Simulation summary

r2SCAN meta-GGA run on Mn3Pd7 (C2/m), (010) surface finished: surface energy per unit area = 1.70 J m-2